Calculated properties

Formula  System  Theory  Remark  VBM depth below vacuum [eV]
GeBiSbTe4  sheet  DFT-r2SCAN  doubtful  5.28
InGa5Te6  sheet, -1.2% biaxial strain in its plane  DFT (LDA)  -  4.97
W2Mo2S5Se3  sheet  HSE06@PBE  doubtful  5.46
SnSSe  sheet  DFT-PBEsol  doubtful  6.31
As2Se3  sheet, on the lattice of As2S3  DFT-PBE  -  4.92
BiSbTe3  sheet, isotropic in-plane strain of -1%  DFT-PBEsol  -  5.08
bismuth triselenide  sheet  HSE06@PBE  -  6.25
AsSbSeTe2  sheet  DFT-HSE06  doubtful  5.79